Calculated properties

Compound  Space group  Method  Remark  Result
Na$_{2}$GaAlO$_{4}$  I-4, #82  r2SCAN meta-GGA  doubtful  harmonic mean of the directional hole effective masses 2.928 m0
MgCdHg$_{2}$S$_{4}$  I-42m, #121  GGA-PBEsol  -  harmonic mean of the directional hole effective masses 0.244 m0; Hill-averaged shear modulus G$_{H}$ 16.49 GPa; Young's modulus E in the Hill approximation 45.30 GPa; c$_{11}$ 72.80 GPa; c$_{12}$ 54.66 GPa; c$_{13}$ 53.43 GPa
La2Sc2N2O3  Cm  GGA-PBEsol  -  harmonic mean of the directional hole effective masses 1.628 m0; energy of mixing ΔE$_{mix}$ (reference states: La$_{4}$N$_{2}$O$_{3}$ and Sc$_{4}$N$_{2}$O$_{3}$, both in space group C2/m) 106.3 meV per atom
Sc$_{2}$Zn$_{2}$O$_{5}$  P-3m1, #164  r2SCAN meta-GGA  -  harmonic mean of the directional hole effective masses 1.344 m0
NaAg3ZrSe2S2  Cmm2  r2SCAN+rVV10  -  harmonic mean of the directional hole effective masses 0.694 m0; energy of mixing ΔE$_{mix}$ (reference states: NaAg$_{3}$ZrSe$_{4}$ and NaAg$_{3}$ZrS$_{4}$, both in space group P-43m) -2.764 meV per atom
CaGaAsO  P63mc  GGA-PBEsol  -  harmonic mean of the directional hole effective masses 0.210 m0
cubic scandium(III) fluoride  -  DFT-LDA  doubtful  harmonic mean of the directional hole effective masses 3.335 m0
Ga$_{2}$SnI$_{6}$  R3, #146  r2SCAN+D3(BJ)  -  harmonic mean of the directional hole effective masses 1.200 m0
Li$_{4}$MgZnCd$_{2}$As$_{4}$  I-42m, #121  HSEsol  -  harmonic mean of the directional hole effective masses 0.189 m0; energy of mixing ΔE$_{mix}$ (reference states: Li$_{2}$MgCdAs$_{2}$ and Li$_{2}$ZnCdAs$_{2}$, both in space group P-4m2) 1.741 meV per atom
Sr$_{4}$NiPd$_{3}$Se$_{8}$  C2/m, #12  r2SCAN meta-GGA  doubtful: the gap is so narrow that the bands may be inverted  harmonic mean of the directional hole effective masses 2.871 m0
CsAgTeCl$_{6}$  P312, #149  DFT-LDA  doubtful  harmonic mean of the directional hole effective masses 3.784 m0
BeCdGe2As4  I-4  WC  doubtful: the gap is so narrow that the bands may be inverted  harmonic mean of the directional hole effective masses 0.070 m0
Hf$_{2}$PtNiSi$_{2}$  R3m, #160  GGA-PBEsol  -  harmonic mean of the directional hole effective masses 0.717 m0; Hill-averaged shear modulus G$_{H}$ 77.84 GPa; Young's modulus E in the Hill approximation 202.3 GPa; c$_{11}$ 272.1 GPa; c$_{12}$ 120.6 GPa
AgAlSeS  I2$_{1}$2$_{1}$2$_{1}$, #24  GAM  -  harmonic mean of the directional hole effective masses 1.268 m0; frequency of the highest optical mode at Γ in the computed cell 397.0 1/cm
Sr$_{5}$Ta$_{2}$Sb$_{2}$O$_{15}$  P3m1, #156  r2SCAN meta-GGA  -  harmonic mean of the directional hole effective masses 1.669 m0
K2NaNbO4  I-4  HSE06 hybrid DFT  doubtful  harmonic mean of the directional hole effective masses 4.249 m0
Ag$_{3}$ICl$_{2}$Br$_{6}$  C2/m, #12  PBEsol+D3  -  harmonic mean of the directional hole effective masses 1.071 m0
Yb$_{6}$O$_{6}$Se$_{2}$S  P-31m, #162  LAK  -  harmonic mean of the directional hole effective masses 0.744 m0; median of the optical transition energies 7.998 eV
RbTlI$_{2}$  R3m, #160  GGA-PBEsol  -  harmonic mean of the directional hole effective masses 1.647 m0; Hill-averaged shear modulus G$_{H}$ 5.45 GPa; Young's modulus E in the Hill approximation 14.47 GPa; c$_{11}$ 17.92 GPa; c$_{12}$ 10.57 GPa
Rb$_{3}$NbS$_{2}$Te$_{2}$  Fmm2, #42  r2SCAN meta-GGA  doubtful  harmonic mean of the directional hole effective masses 1.056 m0
PbCdSn2Se4  C2/m  MS-PBEl  -  harmonic mean of the directional hole effective masses 0.189 m0
silver tetracyanoborate  P-43m, #215  PBEsol+D3(BJ)  doubtful  harmonic mean of the directional hole effective masses 5.194 m0
Ba$_{2}$Sr$_{2}$N$_{2}$FBr  P2/m, #10  GGA-PBEsol  doubtful  harmonic mean of the directional hole effective masses 2.030 m0
barium aluminum sulfide  P4/nbm, #125  r2SCAN meta-GGA  doubtful  harmonic mean of the directional hole effective masses 0.911 m0